First-principles data

When the aqueous HF + HCl etch step that breaks the Si-O bond of the SiO2 model cluster Si(OH)F2-OSiH3 (3 further explicit waters, etchant at 1 mol/L, its parts already together, associative path) is calculated with DLPNO-CCSD(T)/CBS//B3LYP-D4 plus ωB97M-V/SMD solvation (remark: this method missed its lab check; the change with temperature is unreliable), the log10 of the Eyring rate constant per bond (s⁻¹) at 80 °C and 1 M preassociated etchant is 3.9. We ran DFT (r2SCAN) on an In atom (neighbours O at 2.03, 2.05, 2.10 and 2.10 Å; nearest metal Zn at 3.08 Å; 2.24 Å from the defect) at an O vacancy (charge +1; the missing O was bonded to 3 In; nearest metals In at 2.1 Å, In at 2.2 Å, In at 2.3 Å, Ga at 3.0 Å and Ga at 3.4 Å) in amorphous indium gallium zinc oxide with an atomic ratio of In:Ga:Zn = 3:2:1 (remark: not checked against measurements; a learned potential made the glass; it may ionize in a larger cell; this method's Ga and In couplings were 30 to 70% too small in two measured radicals; the isotropic part lacks core polarization; this form is never the stable one in HSE06) and found that its isotropic part of the ¹¹⁵In hyperfine tensor is 303 MHz, its smallest-magnitude principal value of the ¹¹⁵In hyperfine tensor is 288 MHz, its principal hyperfine parameter Aii of ¹¹⁵In (second largest in magnitude) is 290 MHz and its largest-magnitude principal value of the ¹¹⁵In hyperfine tensor is 331 MHz.